crystal  system  method  remark  result
bare (001) surface of monoclinic HfO2  Si atom (bonded to H and 3 C, and to Hf of the surface) of intact adsorbed SiHMe3, coverage = 0.95/nm2  r2SCAN ΔSCF on r2SCAN+rVV10 geometries  not checked against measurements; the surface is metastable, as it has a lower form; at best metastable, as a reacted form is lower  core-level Si 2p3/2 binding-energy shift (relative to Si bonded to H and 3 C in gaseous SiHMe3) 0.40 eV; initial-state part of the Si 2p3/2 shift (relative to Si bonded to H and 3 C in gaseous SiHMe3) 1.61 eV; final-state (screening) part of the Si 2p3/2 shift (relative to Si bonded to H and 3 C in gaseous SiHMe3) -1.21 eV
bare β-Si3N4(0001)  Si atom (bonded to 3 H and Si; 2.5 Å above the adsorbate-free surface's top heavy atom) of intact adsorbed Si2H6, coverage 0.67 per nm²  r2SCAN ΔSCF on r2SCAN+rVV10 geometries  not checked against measurements; the surface is metastable, as it has a lower form; at best metastable, as a reacted form is lower  chemical shift ΔEb of the silicon 2p3/2 binding energy relative to silicon bonded to 3 hydrogen atoms and to silicon in Si2H6 vapour -0.53 eV; Si 2p3/2 chemical shift in the initial-state approximation, referenced to silicon bonded to 3 H and one Si in the free Si2H6 molecule 0.74 eV; core-hole screening contribution to the Si 2p3/2 binding energy shift with respect to Si bound to 3 H and another Si in gaseous Si2H6 -1.27 eV
clean C54-TiSi2(001)  Si atom (in Br2Si; bonded to 2 Br, and to 2 Si and 2 Ti of the surface) of reacted SiBr4 (split into Br2Si (on Si and Ti) and 2 × Br (on Ti)), coverage = 0.64/nm2  PBEsol ΔSCF on r2SCAN+rVV10 geometries  not checked against measurements; the thin slab distorts; the surface is metastable, as it has a lower form; other products may be lower  shift in Si 2p3/2 core ionisation energy (binding energy plus adsorbate-free surface work function) relative to silicon attached to 4 Br in SiBr4 gas -5.41 eV
clean Cu(100) surface  Si atom (in Cl2HSi; bonded to H and 2 Cl, and to 4 Cu of the surface) of reacted SiHCl3 (split into Cl2HSi (on Cu) and Cl (on Cu)), coverage = 0.99/nm2  PBEsol ΔSCF on r2SCAN+rVV10 geometries  not checked against measurements; other products may be lower  Si 2p3/2 CLS after adding the surface's pre-adsorption work function (ref. Si bonded to H and 3 Cl in SiHCl3 gas) -3.70 eV
bare Si0.5Ge0.5(100) in the p(2×2) buckled-dimer reconstruction  Si atom (in SiH3; bonded to 3 H, and to Si of the surface) of reacted Si2H6 (split into SiH3 (on Si) and SiH3 (on Ge)), coverage = 0.82/nm2  PBEsol ΔSCF on r2SCAN+rVV10 geometries  not checked against measurements; one random arrangement of the alloy; other products may be lower  chemical shift ΔEb of the silicon 2p3/2 binding energy relative to silicon bonded to 3 hydrogen atoms and to silicon in Si2H6 vapour -1.85 eV
clean Ta(110) surface  Si atom (bonded to N and 3 C) of intact adsorbed SiMe3(NMe2), coverage = 0.81/nm2  PBEsol ΔSCF on r2SCAN+rVV10 geometries  not checked against measurements  core-level Si 2p3/2 binding-energy shift (relative to Si bonded to N and 3 C in gaseous SiMe3(NMe2), after adding the adsorbate-free surface's work function) 0.29 eV
clean Cu2O(111)  Si atom (in H2ISi; bonded to 2 H and I, and to O of the surface) of reacted SiH2I2 (split into H2ISi (on Cu and O) and I (on Cu)), coverage = 0.81/nm2  r2SCAN ΔSCF on r2SCAN+rVV10 geometries  not checked against measurements; another termination may be more stable; the surface is metastable, as it has a lower form; includes a rearrangement of the slab; other products may be lower; less sure, as electrons probably drifted into a level that the hole pulls down  Si 2p3/2 binding energy shift with respect to Si bound to 2 H and 2 I atoms in gaseous SiH2I2 -1.02 eV; final-state component of the Si 2p3/2 CLS vs Si bonded to 2 H and 2 I in SiH2I2(g) -1.54 eV
pristine p(2×2)-reconstructed Ge(100) with buckled dimers  Si atom (in C4H12NSi; bonded to 2 H and N, and to Ge of the surface) of the adsorbed product of the step SiH2(NEt2)2 → SiH2(NEt2)* + NEt2*, coverage = 0.78/nm2  HSE06 ΔSCF on r2SCAN+rVV10 geometries  not checked against measurements; the product may have lower forms  Si 2p3/2 chemical shift relative to Si bonded to 2 H and 2 N in gaseous bis(diethylamino)silane -1.24 eV
bare Si(111), with adatoms and rest atoms (2×2)  Si atom (in ClH2Si; bonded to 2 H and Cl, and to Si of the surface) of reacted SiH2Cl2 (split into ClH2Si (on Si) and Cl (on Si)), coverage = 0.65/nm2  r2SCAN ΔSCF on r2SCAN+rVV10 geometries  not checked against measurements; the real surface's full reconstruction is left out; other products may be lower  Si 2p3/2 binding energy shift with respect to Si bound to 2 H and 2 Cl atoms in gaseous SiH2Cl2 -3.06 eV; initial-state Si 2p3/2 binding-energy shift vs. Si bound to 2 H and 2 Cl in SiH2Cl2(g) -0.76 eV; final-state component of the Si 2p3/2 CLS vs Si bonded to 2 H and 2 Cl in SiH2Cl2(g) -2.30 eV